HfO2(-111) (monoclinic, hydroxylated, 2.3 terminal OH nm⁻² + 2.3 bridging OH nm⁻²), C atom (in C9H23HfN3; bonded to H, N and C) of the adsorbed product of the step O-Hf(NEtMe)3* + O → O-Hf(NEtMe)2(NMeCHMe)* + OH (earlier: Hf(NEtMe)4 binds at O-H and loses NEtMe as HNEtMe), adsorbed at an areal density of 0.76/nm²; HSE06 ΔSCF on r2SCAN+rVV10 geometries (remark: its lab check passed, but had no case like this; the product may have lower forms; about the mean of a spin-split line); C 1s core ionization energy (relative to the vacuum level of the surface with no adsorbate, calibrated using one experimental peak): 289.49 eV